DFT results

Compound, Symmetry, Method, Conduction-band effective mass [m0], measured
ε-gallium selenide, -, PBE+D3(BJ), 0.11, "GaSe (hexagonal, P63/mmc): electron mass 1.6 m_e (along c)"
Al4SiO8, C2/m, DFT (PBE), 0.39, -
ordered Mg0.8Zn0.2O, Immm, DFT (PBEsol), 0.33, -
ZnMgGa2Al2O8, Imm2, DFT (PBEsol), 0.30, -
Nb3Na2KO9, P3m1, AM05, 0.80, -
Cd5MgO6, P3m1, DFT (r2SCAN), 0.11, -
Y2SiGeO7, Cm, DFT (PBEsol), 0.47, -
Al4P2AsSb, R3m, revPBE, 0.35, -
ordered Cs0.5Li1.5S, P-3m1, mBJ, 0.57, -
TiZrBa2O6, Amm2, DFT (PBE), 0.69, -
Al2GaScLu4O12, R3, rev-vdW-DF2, 0.45, -
CdZnC2O6, R-3, PBEsol+D3(BJ), 0.70, -